gamma′-TaCo3, biaxially strained by +1.5% in the (110) plane
functional: BLYP
DOS within ~0.2 eV of EF: 1.073 states/eV per atom
average vF: 2.385 10⁵ m/s
E(ε) − E(0): 7.451 meV atom⁻¹
direction-averaged in-plane stress σip (positive for tension): 6.165 GPa

Bi2FeAlO6 [R3], under uniaxial strain of +2.4% in the [1-100] direction
functional: DFT-PBE
remark: not the ground state
magnetic moment: 0.50 μB per atom